First-principles data

r2SCAN shifted to the HSE06 gap run on Cs2Cu2F7 in C2/m finished: refractive index along a* (λ = 589 nm) = 0.13, c-axis refractive index at 589 nm = 1.54, refractive index along the b axis at 589 nm = 1.85
r2SCAN meta-GGA run on Sr2LaIrO6 in C2/m finished: O 2p electron count per atom (filled states) = 5.0, normalized first moment of the occupied O 2p projected density of states about the VBM = -3.48 eV
r2SCAN meta-GGA run on monoclinic Al2CaSiO6 in Cc finished: density of states effective mass for electrons = 0.45 m₀, electron effective density of states (Nc) at room temperature = 7.6e+18 cm^-3, gap to the next-higher conduction band = 1.95 eV, hole effective mass = 12 m₀, m*_DOS,h = 13 m₀, valence band effective density of states N_v at room temperature = 1.2e+21 cm^-3
r2SCAN meta-GGA run on orthorhombic CaAgLiCl4 in Imma finished: m_e* along b = 0.40 m₀, conduction-band effective mass along c = 0.51 m₀, electron effective mass along a = 0.55 m₀
HSE06 hybrid DFT run on monoclinic Ag2PO4 in P21/m finished: largest unsigned sphere-projected magnetic moment among silver sites = 0.30 Bohr magnetons, largest unsigned sphere-projected magnetic moment among oxygen sites = 0.16 Bohr magnetons
HSE06 hybrid DFT run on monoclinic C8H4B2S6 in P21/c finished: theoretical band-gap energy = 3.04 eV
r2SCAN+rVV10 run on triclinic C38H30Ge2O2Pt in P-1 finished: unsigned quadrupole coupling constant (QCC) of O = 2.21 MHz, highest NQR transition frequency for O = 0.653 MHz
HSE06 hybrid DFT run on cubic ZrInAg3Te4 in P-43m finished: theoretical direct band gap = 1.93 eV, theoretical band gap including spin-orbit coupling = 1.90 eV, theoretical direct band gap with SOC = 1.92 eV
r2SCAN+rVV10 run on tetragonal AlKTe2 in I4/mcm finished: conduction-band effective mass = 0.36 m₀
r2SCAN meta-GGA run on monoclinic PdTlF4 in C2/c finished: conduction-band effective mass = 2.50 m₀
r2SCAN meta-GGA run on monoclinic PdZn2Na3O6 in C2/m finished: average Bader charge of Na = 0.86 e, average Bader charge of Zn = 1.36 e, average Bader charge of Pd = 1.50 e, average Bader charge of O = -1.13 e
r2SCAN meta-GGA run on tetragonal Ni15VSi4 in P4/mmm finished: theoretical band-gap energy = 0.00 eV
r2SCAN+rVV10 shifted to the HSE06 gap run on orthorhombic AuTlS in Pmma finished: n_a(589 nm) = 3.68, refractive index along the b axis at 589 nm = 3.93, c-axis refractive index at 589 nm = 4.16
r2SCAN meta-GGA run on orthorhombic Tb2GeB2O8 in Pbcn finished: effective mass of holes in the c direction = 2.8 m₀, m_h* along b = 4.1 m₀, hole effective mass along a = 24 m₀
r2SCAN meta-GGA run on tetragonal TiScS in P4/nmm finished: average Bader volume per Sc atom = 11.3 Å³, average Bader volume per Ti atom = 20.0 Å³, average Bader volume per S atom = 23.2 Å³
r2SCAN meta-GGA run on tetragonal Pt6FeNb in P4/mmm (remark: metallic, and in good metals electrons carry most of the heat) finished: Pugh's ratio B/G = 2.68, longitudinal speed of sound = 4.61 km s⁻¹, sound velocity v_T (shear mode) = 2.30 km s⁻¹, average sound velocity = 2.58 km s⁻¹, Debye characteristic temperature = 311 K, minimum lattice thermal conductivity κ_min = 0.84 W m⁻¹ K⁻¹